DFT results

Crystal & Space group & Functional & Mean atomic volume [Å3/atom] \\
\hline
HfNbN$_{2}$ & C2, monoclinic & DFT (PBEsol) & 10.9 \\